Calculated properties

With one-shot HSE06 on r2SCAN+rVV10 orbitals and geometries, we obtain for a free-standing (111) slab of polar orthorhombic (Pca21) HfO2 with 2 cation layers (polar axis [001], coverage of 4 H2O per 45 Å² on each face, with 1 H⁺ per 45 Å² shifted from the positive face to the negative face) (remark: not checked against measurements; some molecules are loosely bound and turn easily; sensitive to the arrangement of H; the k-mesh can miss a band edge) a depth of the bulk conduction band minimum below the vacuum level of the positive polar face of 0.65 eV and an electron affinity χ of the negatively poled surface, referenced to the bulk conduction band minimum of -0.38 eV.
Calculations on a free-standing (010) slab of polar orthorhombic (Pca21) ZrO2 with 6 cation layers (polar axis along c, 1 H2O adsorbed on each surface per 27 Å² cell) with HSE06 on r2SCAN+rVV10 geometries (remark: not checked against measurements; sensitive to the arrangement of H; the k-mesh can miss a band edge) yield an EA (bulk band edge, mean of both faces) of 2.21 eV.
Calculations on an isolated slab with 6 metal-atom layers built from bulk non-polar Pbcn Hf0.5Zr0.5O2 in the (110) orientation (indices based on a 5.0 × 5.7 × 5.2 Å unit cell, layered Hf/Zr ordering, bare surfaces) with r2SCAN+rVV10 (remark: not checked against measurements; the k-mesh can miss a band edge) yield an EA (bulk band edge, mean of both faces) of 1.72 eV.